Calculated properties

* cubic rhodium aluminide (Pm-3m), vacancy-assisted Ni migration, Rh-site substitutional–vacancy pair, vacancy also on the Rh site: r²SCAN (remark: not checked against measurements; an upper bound; activation energies built on it missed their lab check) migration barrier (in all three dimensions) 3.59 eV, top of the highest hop in which the guest moves (above the lowest guest-vacancy pair) 3.00 eV